Simulation summary

At the transition-state theory on HSE06-D3(BJ)//r2SCAN+rVV10 level, the reaction C3H9Si* + H2O → C3H10OSi + H* at a full inhibitor layer of (dimethylamino)trimethylsilane (bound by SiMe3(NMe2) + H* → SiC3H9* + C2H7N; 2.7 per nm²) on OH-terminated amorphous Al₂O₃ (7.2 OH nm⁻²) (1.11 nm² cell, gas at 10 Pa) (remark: r2SCAN+rVV10 missed its lab check on layers' densities and losses; a higher saddle may lie on the way; a lower path may exist; one patch of a glass that a learned potential made; the slab has a lower form; with estimated vibrations) shows a log10 of the net turnover frequency in s⁻¹ at 150 °C, neglecting competing reactions of -12.2, a log10 of the net turnover frequency in s⁻¹ at 250 °C, neglecting competing reactions of -9.8, a log10 of the net turnover frequency in s⁻¹ at 350 °C, neglecting competing reactions of -8.1 and a log10 of the net turnover frequency in s⁻¹ at 450 °C, neglecting competing reactions of -6.9.
According to transition-state theory on rev-vdW-DF2//r2SCAN+rVV10, the reaction O-H* + Ru(EtCp)2 → O-Ru(EtCp)* + EtCpH (Ru(EtCp)2 = bis(ethylcyclopentadienyl)ruthenium) at a full inhibitor layer of butylphosphonic acid (bound by BuPO3H2 + OH* → PC4H10O3* + H2O; 0.7 per nm²) on methylated amorphous SiO2 (a model of SiOCH), with 2.8 Si-CH3 and 1.4 OH per nm² (1.45 nm² cell, gas at 10 Pa) (remark: not checked against measurements; one patch of a glass that a learned potential made; the slab may have a lower form; with estimated vibrations) has a log10 of the net turnover frequency in s⁻¹ at 150 °C, neglecting competing reactions of -23.7, a log10 of the net turnover frequency in s⁻¹ at 250 °C, neglecting competing reactions of -18.4 and a log10 of the net turnover frequency in s⁻¹ at 350 °C, neglecting competing reactions of -15.1.
At the transition-state theory on rev-vdW-DF2//r2SCAN+rVV10 level, the reaction AcOH → OAc* + H* (by O-H scission; AcOH = acetic acid) on hydroxylated m-ZrO₂(1̄11) with 4.5 × 10¹⁴ bridging OH/cm² (1.33 nm² cell, gas at 10 Pa) (remark: this method missed its lab check on sticking probabilities; includes a rearrangement of the surface; no saddle was found; the product can fall back, so it assumes a further step that takes 1 s; with estimated vibrations) shows a log10 of the net turnover frequency in s⁻¹ at 150 °C, neglecting competing reactions of 1.1, a log10 of the net turnover frequency in s⁻¹ at 250 °C, neglecting competing reactions of -1.5, a log10 of the net turnover frequency in s⁻¹ at 350 °C, neglecting competing reactions of -3.3 and a log10 of the net turnover frequency in s⁻¹ at 450 °C, neglecting competing reactions of -4.5.
According to transition-state theory on ωB97M-V//r2SCAN+rVV10, the reaction [C6H5S]* + HfCp(NMe2)3 → NMe2* + [C6H5S]Hf(C5H5)(NMe2)2 (HfCp(NMe2)3 = (cyclopentadienyl)tris(dimethylamido)hafnium) at a full inhibitor layer of benzenethiol (bound by PhSH + NH2* → C6H5S* + NH3; 3.4 per nm²), less one molecule per cell, on amorphous Si3N4 with 4.3 NH2 and 4.3 NH per nm² (1.16 nm² cell, gas at 10 Pa) (remark: not checked against measurements; from a constrained structure, not a true saddle; its edge-sharing tetrahedra may be unusually reactive; one patch of a glass that a learned potential made; the final products' energy is unknown; the slab has a lower form; with estimated vibrations) has a log10 of the net turnover frequency in s⁻¹ at 150 °C, neglecting competing reactions of -42.9, a log10 of the net turnover frequency in s⁻¹ at 250 °C, neglecting competing reactions of -35.8 and a log10 of the net turnover frequency in s⁻¹ at 350 °C, neglecting competing reactions of -30.9.
According to transition-state theory on r2SCAN+rVV10, the reaction Hf(OiPr)4 → C12H27HfO4* + H* (by C-H scission; Hf(OiPr)4 = tetraisopropoxohafnium) at a full inhibitor layer of acetic acid (bound by AcOH → C2H3O2* + ½ H2; 7.4 per nm²), less one molecule per cell, on bare (110) face of tungsten (1.48 nm² cell, gas at 10 Pa) (remark: not checked against measurements; assumes that the H is carried off; with estimated vibrations) has a log10 of the net turnover frequency in s⁻¹ at 150 °C, neglecting competing reactions of -23.9, a log10 of the net turnover frequency in s⁻¹ at 250 °C, neglecting competing reactions of -20.6 and a log10 of the net turnover frequency in s⁻¹ at 350 °C, neglecting competing reactions of -18.3.
At the transition-state theory on ωB97M-V//r2SCAN+rVV10 level, the reaction [C2F3O2]* + HfCl4 → Cl* + [C2F3O2]HfCl3* at a full inhibitor layer of CF3COOH (bound by CF3COOH + OH* → C2O2F3* + H2O; 4.2 per nm²), less one molecule per cell, on OH-terminated amorphous HfO₂ (6.7 OH nm⁻²) (1.19 nm² cell, gas at 10 Pa) (remark: not checked against measurements; an unconfirmed saddle; one patch of a glass that a learned potential made; the product can fall back, so it assumes a further step that takes 1 s; with estimated vibrations) shows a log10 of the net turnover frequency in s⁻¹ at 150 °C, neglecting competing reactions of -6.8, a log10 of the net turnover frequency in s⁻¹ at 250 °C, neglecting competing reactions of -8.2 and a log10 of the net turnover frequency in s⁻¹ at 350 °C, neglecting competing reactions of -9.2.
According to transition-state theory on r2SCAN+rVV10, the reaction [C5H7O2]* + Ru(PhEt)(Et-chd) → [C5H7O2]Ru(PhEt)* + Et-chd (Ru(PhEt)(Et-chd) = (1-ethyl-1,4-cyclohexadiene)(ethylbenzene)ruthenium) at a full inhibitor layer of acetylacetone (enol) (bound by Hacac → C5H7O2* + ½ H2; 2.5 per nm²) on bare Ru(0001) (1.57 nm² cell, gas at 10 Pa) (remark: not checked against measurements; from a constrained structure, not a true saddle; the constraint may raise the top; the true top may be higher; with estimated vibrations) has a log10 of the net turnover frequency in s⁻¹ at 150 °C, neglecting competing reactions of -19.6, a log10 of the net turnover frequency in s⁻¹ at 250 °C, neglecting competing reactions of -15.9 and a log10 of the net turnover frequency in s⁻¹ at 350 °C, neglecting competing reactions of -13.4.
According to transition-state theory on HSE06-D3(BJ)//r2SCAN+rVV10, the reaction O-H* + Hf(MeCp)2Me2 → O-Hf(MeCp)2Me* + CH4 (Hf(MeCp)2Me2 = dimethylbis(methylcyclopentadienyl)hafnium) on amorphous WO₃, OH coverage 4.1 nm⁻² (native WOx model) (1.46 nm² cell, gas at 10 Pa) (remark: r2SCAN+rVV10 missed its lab check on sticking probabilities; one patch of a glass that a learned potential made) has a log10 of the net turnover frequency in s⁻¹ at 150 °C, neglecting competing reactions of 4.1, a log10 of the net turnover frequency in s⁻¹ at 250 °C, neglecting competing reactions of 4.1, a log10 of the net turnover frequency in s⁻¹ at 350 °C, neglecting competing reactions of 4.0 and a log10 of the net turnover frequency in s⁻¹ at 450 °C, neglecting competing reactions of 3.8.
At the transition-state theory on r2SCAN+rVV10 level, the reaction Ru(chd)(CO)3 → C9H7O3Ru* + H* (by C-H scission, on the surface's metal atoms; Ru(chd)(CO)3 = tricarbonyl(1,3-cyclohexadiene)ruthenium) at a full inhibitor layer of bis(dimethylamino)dimethylsilane (bound by SiMe2(NMe2)2 → SiC4H12N* + C2H6N*; 1.1 per nm²), less one molecule per cell, on bare TiN(100) slab (1.78 nm² cell, gas at 10 Pa) (remark: not checked against measurements; assumes that the H is carried off; no saddle was found; other bonds change too; the products lie above the transition state; with estimated vibrations) shows a log10 of the net turnover frequency in s⁻¹ at 150 °C, neglecting competing reactions of 3.0, a log10 of the net turnover frequency in s⁻¹ at 250 °C, neglecting competing reactions of 2.3 and a log10 of the net turnover frequency in s⁻¹ at 350 °C, neglecting competing reactions of 1.8.
According to transition-state theory on r2SCAN+rVV10, the reaction O-[C4H12NSi]* + MoCl5 → O-MoCl4* + [C4H12NSi]Cl* at a full inhibitor layer of bis(dimethylamino)dimethylsilane (bound by SiMe2(NMe2)2 + H* → SiC4H12N* + C2H7N; 2.0 per nm²), less one molecule per cell, on OH-terminated amorphous TiO₂ (4.1 OH nm⁻²) (1.46 nm² cell, gas at 10 Pa) (remark: not checked against measurements; an unconfirmed saddle; one patch of a glass that a learned potential made; the product can fall back, so it assumes a further step that takes 1 s; with estimated vibrations) has a log10 of the net turnover frequency in s⁻¹ at 250 °C, neglecting competing reactions of -7.2, a log10 of the net turnover frequency in s⁻¹ at 400 °C, neglecting competing reactions of -7.8 and a log10 of the net turnover frequency in s⁻¹ at 550 °C, neglecting competing reactions of -8.9.
According to transition-state theory on r2SCAN+rVV10, the reaction Mo(CO)6 → Mo(CO)5* + CO on (2×1)-reconstructed Si(100) with each dimer capped by one OH and one H (OH groups all on the same side of the row) (1.18 nm² cell, gas at 10 Pa) (remark: this method missed its lab check on sticking probabilities) has a log10 of the net turnover frequency in s⁻¹ at 150 °C, neglecting competing reactions of -10.9, a log10 of the net turnover frequency in s⁻¹ at 250 °C, neglecting competing reactions of -8.9, a log10 of the net turnover frequency in s⁻¹ at 350 °C, neglecting competing reactions of -7.5 and a log10 of the net turnover frequency in s⁻¹ at 450 °C, neglecting competing reactions of -6.5.
According to transition-state theory on rev-vdW-DF2//r2SCAN+rVV10, the reaction aniline → NHPh* + H* (by N-H scission, with further changes of bonds) on bare C54-phase TiSi₂(001) (1.57 nm² cell, gas at 10 Pa) (remark: this method missed its lab check on sticking probabilities; assumes that the H is carried off; includes a rearrangement of the surface; other bonds change too; the slab has a lower form) has a log10 of the net turnover frequency in s⁻¹ at 150 °C, neglecting competing reactions of 3.2, a log10 of the net turnover frequency in s⁻¹ at 250 °C, neglecting competing reactions of 4.2, a log10 of the net turnover frequency in s⁻¹ at 350 °C, neglecting competing reactions of 4.0 and a log10 of the net turnover frequency in s⁻¹ at 450 °C, neglecting competing reactions of 3.5.
According to transition-state theory on HSE06-D3(BJ)//r2SCAN+rVV10, the reaction Ru(EtCp)2 → C14H17Ru* + H* (by C-H scission; Ru(EtCp)2 = bis(ethylcyclopentadienyl)ruthenium) at a full inhibitor layer of acetic acid (bound by AcOH + OH* → C2H3O2* + H2O; 5.7 per nm²) on wz-CoO(0001) with 5.7 bridging OH nm⁻², as a model of the native oxide on cobalt (1.40 nm² cell, gas at 10 Pa) (remark: not checked against measurements; a higher saddle may lie on the way; the product can fall back, so it assumes a further step that takes 1 s; with estimated vibrations) has a log10 of the net turnover frequency in s⁻¹ at 150 °C, neglecting competing reactions of -40.0, a log10 of the net turnover frequency in s⁻¹ at 250 °C, neglecting competing reactions of -35.1 and a log10 of the net turnover frequency in s⁻¹ at 350 °C, neglecting competing reactions of -31.8.
At the transition-state theory on optB88-vdW//r2SCAN+rVV10 level, the reaction HfCl4 → HfCl3* + Cl* at a full inhibitor layer of (dimethylamino)trimethylsilane (bound by SiMe3(NMe2) + H* → SiC3H9* + C2H7N; 2.8 per nm²), less one molecule per cell, on Cu₂O(100) surface bearing 5.6 bridging OH groups per nm², representing the native oxide of copper (1.43 nm² cell, gas at 10 Pa) (remark: not checked against measurements; from a constrained structure, not a true saddle; the product can fall back, so it assumes a further step that takes 1 s; with estimated vibrations) shows a log10 of the net turnover frequency in s⁻¹ at 150 °C, neglecting competing reactions of 2.1, a log10 of the net turnover frequency in s⁻¹ at 250 °C, neglecting competing reactions of 2.0 and a log10 of the net turnover frequency in s⁻¹ at 350 °C, neglecting competing reactions of 0.9.
At the transition-state theory on r2SCAN+rVV10 level, the reaction C2H5O* + H2O → EtOH + OH* at a full inhibitor layer of ethanol (bound by EtOH → C2H5O* + ½ H2; 5.9 per nm²) on bare (110) face of molybdenum (1.54 nm² cell, gas at 10 Pa) (remark: this method missed its lab check on layers' densities and losses; a barrierless path may exist; includes a rearrangement of the surface; the loss may only thin the layer; the reference surface relaxed to a lower form) shows a log10 of the net turnover frequency in s⁻¹ at 150 °C, neglecting competing reactions of 2.4, a log10 of the net turnover frequency in s⁻¹ at 250 °C, neglecting competing reactions of 3.0, a log10 of the net turnover frequency in s⁻¹ at 350 °C, neglecting competing reactions of 3.4 and a log10 of the net turnover frequency in s⁻¹ at 450 °C, neglecting competing reactions of 3.6.
According to transition-state theory on rev-vdW-DF2//r2SCAN+rVV10, the reaction O-H* + MoOF4 → O-MoF4(OH)* on OH-terminated a-MoO₃ (4.1 OH/nm²) as a model for molybdenum native oxide (1.46 nm² cell, gas at 10 Pa) (remark: this method missed its lab check on sticking probabilities; an upper limit; from a constrained structure, not a true saddle; one patch of a glass that a learned potential made; the product can fall back, so it assumes a further step that takes 1 s; with estimated vibrations) has a log10 of the net turnover frequency in s⁻¹ at 150 °C, neglecting competing reactions of -13.0, a log10 of the net turnover frequency in s⁻¹ at 250 °C, neglecting competing reactions of -13.0, a log10 of the net turnover frequency in s⁻¹ at 350 °C, neglecting competing reactions of -13.0 and a log10 of the net turnover frequency in s⁻¹ at 450 °C, neglecting competing reactions of -13.0.
According to transition-state theory on optB88-vdW//r2SCAN+rVV10, the reaction Ru(EtCp)(dmpd) → C14H19Ru* + H* (by C-H scission; Ru(EtCp)(dmpd) = (2,4-dimethylpentadienyl)(ethylcyclopentadienyl)ruthenium) on bare Cu(111) (0.88 nm² cell, gas at 10 Pa) (remark: r2SCAN+rVV10 missed its lab check on sticking probabilities; assumes that the H is carried off; crowded by its periodic images) has a log10 of the net turnover frequency in s⁻¹ at 150 °C, neglecting competing reactions of -1.9, a log10 of the net turnover frequency in s⁻¹ at 250 °C, neglecting competing reactions of -1.5, a log10 of the net turnover frequency in s⁻¹ at 350 °C, neglecting competing reactions of -1.4 and a log10 of the net turnover frequency in s⁻¹ at 450 °C, neglecting competing reactions of -1.2.